First-principles data

B_i at the (211) twin in C11b WSi$_2$ (area per solute atom of 0.85 nm²) was studied in r2SCAN (remark: not checked against measurements), where its free surface segregation energy of an interstitial solute relative to bulk WSi$_2$, solute left in place on cleaving (< 0 when bound) equals -2.06 eV.